Computed values

cubic KBr(100) covered by tetragonal SnO(001) | r2SCAN+rVV10 | ideal work of separation 0.192 J m⁻² | shortest interfacial contact distance 3.73 Å | interface dipole 0.278 eV
hexagonal Mg(10-10) covered by tetragonal NbAs(103) | r2SCAN+rVV10 | ideal work of separation 1.57 J m⁻² | shortest interfacial contact distance 2.49 Å | ΔΦ (NbAs relative to Mg) 1.26 eV
Pm-3m BaMoO3(100) on Fm-3m Pd(100) | r2SCAN+rVV10 | ideal work of separation 2.23 J m⁻² | shortest interfacial contact distance 2.23 Å | ΔΦ (BaMoO3 relative to Pd) -2.19 eV
cubic CsF(100) covered by fcc Ag(100) | r2SCAN+rVV10 (remark: this method failed a lab check: work of separation) | ideal work of separation 0.324 J m⁻²
CsCl-type TmTl(110) covered by hexagonal Nb3Te4(10-10) | r2SCAN+rVV10 | ideal work of separation 1.68 J m⁻² | shortest interfacial contact distance 2.85 Å | ΔΦ (Nb3Te4 relative to TmTl) -0.130 eV
Fm-3m CaSe(100) on I-42d MgGeAs2(001) | r2SCAN+rVV10 | ideal work of separation 0.559 J m⁻² | shortest interfacial contact distance 2.84 Å | interface dipole -1.31 eV
rhombohedral Ga2O3(0001) covered by hexagonal AgCoO2(0001) | r2SCAN+rVV10 | ideal work of separation 1.20 J m⁻² | shortest interfacial contact distance 2.16 Å | interface dipole -0.274 eV
rhombohedral BaGeF6(11-20) covered by rhombohedral BaSiF6(11-20) | r2SCAN+rVV10 | ideal work of separation 0.881 J m⁻² | shortest interfacial contact distance 2.74 Å | interface dipole -0.157 eV